{"formula": "amorphous InGaZnO₄ (a-InGaZnO₄)", "case": "Ga atom (bonded to 4 O at 1.83 to 1.86 Å), defect-free, quenched sample 5", "xc": "r2SCAN with semicore states", "remark": "such values missed their lab check; a learned potential made the glass", "quadrupole coupling C_Q of ⁷¹Ga [MHz]": -10.1}